Simulation summary

[r²SCAN] Sn4Zn3AgBa2 [P-4m2, No. 115]: electric field gradient V_zz at Ba = 2.80 ×10²¹ V/m², electric field gradient asymmetry η at the barium nucleus = 0.89, magnitude of the Ba quadrupole coupling constant = 16.0 MHz, maximum barium nuclear quadrupole resonance (NQR) frequency = 8.99 MHz, electric field gradient V_zz at Ag = -2.88 ×10²¹ V/m², electric field gradient asymmetry η at the silver nucleus = 0.00
[r²SCAN] BaSrRh4Sn2 [P-6m2]: ħω_p = 3.96 eV, rms band velocity at the Fermi level = 4.94 ×10⁵ m/s, product of electrical resistivity ρ and carrier mean free path λ = 17.0 ×10⁻¹⁶ Ω m², smallest intraband plasma frequency = 1.58 eV, ħω_p (max) = 4.71 eV, resistivity–mean free path product along the best axis = 12.4 ×10⁻¹⁶ Ω m²
[r²SCAN+rVV10] SnMgAgSe4 [Imma, No. 74]: N(E_F) with SOC = 0.36 per eV per atom
[r²SCAN+rVV10] Am2TlCl6 [P-31m, No. 162]: minimum americium–chlorine bond distance d_min = 2.79 Å, minimum thallium–chlorine bond distance d_min = 3.16 Å
[r²SCAN] NiHfSc2 [Cmcm, No. 63]: average volume of scandium atoms by Bader partitioning = 13.2 Å3, average volume of hafnium atoms by Bader partitioning = 28.1 Å3, average volume of nickel atoms by Bader partitioning = 25.5 Å3
[r²SCAN+rVV10] GaInHgCl4 [C2/m, No. 12]: heat of formation = -1.03 eV per atom
[r²SCAN+rVV10] DyTbK2Se4 [P2/m, No. 10]: heat of formation = -2.06 eV per atom
[r²SCAN] SnCo2Ge [P2_1/c, No. 14]: electric field gradient V_zz at Sn = -9.20 ×10²¹ V/m², electric field gradient asymmetry η at the tin nucleus = 0.69, electric field gradient V_zz at Ge = -7.37 ×10²¹ V/m², electric field gradient asymmetry η at the germanium nucleus = 0.77, magnitude of the Ge quadrupole coupling constant = 34.9 MHz, maximum germanium nuclear quadrupole resonance (NQR) frequency = 5.54 MHz